First-principles data

β-Si3N4(0001) surface with 6.0 NH2 groups and 6.0 NH groups per nm², etch step (*N)2SiF2 + HCl(g) + H2O(g) → (*N)SiClF2 + *NH + H2O(g) (HCl breaking the Si-N back bond, with H2O as the proton's relay; once the site has reacted with 1 HF; the site also has a dative bond to *NH2), simulation box with 1.50 nm² in-plane area by r2SCAN+rVV10 (remark: not checked against measurements; a lower adsorbed state, with the proton already passed, may exist) → E_coads (both molecules before reaction, negative when bound) -1.09 eV
α-cristobalite SiO2(101) at a single-silanol coverage of 4.9 groups/nm², etch step (*CH2)Si(CH3)3 + HF(g) + H2O(g) → *CH3 + H2O(g) + SiF(CH3)3(g) (HF breaking the last Si-C back bond, with H2O as the proton's relay), simulation box with 1.63 nm² in-plane area by RPBE//r2SCAN+rVV10 (remark: not checked against measurements) → E_coads (both molecules before reaction, negative when bound) -0.84 eV, reaction energy ΔEr (free reactants → free products) -1.73 eV, reaction energy from separated reactants to adsorbed products -1.69 eV, total desorption energy of the two gaseous products -0.03 eV
fluorinated rutile TiO2(110) (5.2 terminal F/nm², 5.2 bridging F/nm²), etch step *TiF2 + *O + HF(g) + H2O(g) → *TiF2-F + *O-H + H2O(g) (HF splitting its H-F bond over TiF2 and O, with H2O as the proton's relay), initial-state bond distances from one Ti at the site: 1.86, 1.90, 1.90 and 2.02 Å to O, 1.97 and 1.97 Å to F, surface cell of 1.15 nm² by HSE06-D3(BJ)//r2SCAN+rVV10 (remark: not checked against measurements; sensitive to the slab's thickness; the surface is metastable, as it has a lower form) → E_coads of both molecules before reaction (negative if bound) -0.79 eV, reaction energy ΔE = E(separated products) − E(separated reactants) 0.63 eV
Ge(100)-(2×1), with one SH and one H on each dimer, and every SH on the same side of the row, etch step (*Ge)2(*GeH)Ge(SH) + HF(g) + HF(g) → (*Ge)(*GeH)GeF(SH) + *GeH + HF(g) (HF breaking the Ge-Ge back bond, with a second HF as the proton's relay), at a site where one Ge atom starts bonded to S at 2.26, Ge at 2.45, Ge at 2.46, Ge at 2.50 Å, 1.28 nm² cell by RPBE//r2SCAN+rVV10 (remark: not checked against measurements) → E_coads of both molecules before reaction (negative if bound) -0.23 eV, reaction energy ΔE = E(separated products) − E(separated reactants) 0.86 eV, energy of the separated products relative to the separated reactants, at the most favourable site found 0.65 eV, reaction energy from the separated reactants to the adsorbed products, before desorption 0.77 eV
Si0.5Ge0.5(100)-(2×1), with one H on each dimer atom, etch step (*Ge)(*Si)SiF2 + HF(g) + H2O(g) → (*Ge)SiF3 + *SiH + H2O(g) (HF breaking the Si-Si back bond, with H2O as the proton's relay; once the site has reacted with 1 HF), at the Si that starts bonded to F at 1.60, F at 1.61, Si at 2.35 and Ge at 2.39 Å, whose 2.35 Å bond breaks, 1.22 nm² cell by r2SCAN+rVV10 (remark: not checked against measurements; one random arrangement of the alloy) → E_coads (both molecules before reaction, negative when bound) -0.87 eV, reaction energy ΔEr (free reactants → free products) -1.31 eV, reaction energy from separated reactants to adsorbed products -1.45 eV, E_des of the gaseous product 0.14 eV
Si(111):Br (1 Br per top Si), etch step (*Si)3SiBr + H2O(g) + H2O(g) → (*Si)3Si(OH) + HBr(g) + H2O(g) (H2O replacing Br, with a second H2O as the proton's relay), simulation box with 1.15 nm² in-plane area by HSE06-D3(BJ)//r2SCAN+rVV10 with a ωB97M-V cluster correction (remark: not checked against measurements) → E_coads (both molecules before reaction, negative when bound) -0.46 eV, reaction energy ΔEr (free reactants → free products) 0.18 eV, reaction energy from separated reactants to adsorbed products -0.46 eV, total desorption energy of the two gaseous products 0.64 eV
non-crystalline Si2N2O with functional groups at areal densities of 1.7 nm⁻² (NH2), 3.4 nm⁻² (OH) and 3.4 nm⁻² (NH), etch step (*O)Si(OH)3 + H2O(g) + H2O(g) → *OH + H2O(g) + Si(OH)4(g) (H2O breaking the last Si-O back bond, with a second H2O as the proton's relay; once the site has reacted with 2 H2O), at the Si atom initially coordinated to four O atoms at 1.62, 1.63, 1.63 and 1.68 Å, breaking the 1.68 Å bond, 1.18 nm² supercell by r2SCAN+rVV10 (remark: not checked against measurements; one patch of a glass that a learned potential made; one site of one small amorphous model; the surface is metastable, as it has a lower form) → E_coads (both molecules before reaction, negative when bound) -1.50 eV
hydroxylated monoclinic ZrO2(001) (7.5 nm⁻² bridging OH), etch step *Zr + *OH + HF(g) + HF(g) → *Zr-F + HF(g) + H2O(g) (HF turning OH into H2O, with a second HF as the proton's relay), simulation box with 1.07 nm² in-plane area by HSE06-D3(BJ)//r2SCAN+rVV10 (remark: not checked against measurements) → E_coads (both molecules before reaction, negative when bound) -1.23 eV, reaction energy ΔEr (free reactants → free products) 0.16 eV, ΔE on going from isolated reactants to isolated products at the preferred site among those tested -0.43 eV, reaction energy from separated reactants to adsorbed products -1.66 eV